Computed values

Formula, System, Theory, Remark, Sphere-projected s population difference for the same atom (defective minus defect-free)
non-crystalline InGaZnO4, "Zn atom (with a share of the trapped electrons; neighbours O at 1.96, 2.02 and 2.05 Å; nearest metal Ga at 2.34 Å; 2.4 Å from the defect) at interstitial H (charge -1; as a hydroxyl; nearest metals Zn at 2.4 Å, Zn at 2.5 Å, Zn at 2.6 Å, In at 2.6 Å and Ga at 2.8 Å)", r2SCAN, "a learned potential made the glass; it may ionize in a larger cell; metals trap two of the electrons, and in HSE06 such forms are almost never as stable as charge +1", 0.06